Simulation summary

gaseous Al2Me6 | PBE0-D3(BJ) | shortest centre–ligand Al–C bond length 1.956 angstrom | longest center-to-ligand Al-C distance 2.134 angstrom | IAO partial charge of the central Al atom 1.09 e | Bader charge of the central Al atom 2.34 e | through-space distance between the two central atoms 2.583 angstrom
gaseous [Al(iPr)3]2 | PBE0-D3(BJ) | shortest centre–ligand Al–C bond length 1.998 angstrom | longest center-to-ligand Al-C distance 2.252 angstrom | IAO partial charge of the central Al atom 0.93 e | Bader charge of the central Al atom 2.31 e | through-space distance between the two central atoms 2.577 angstrom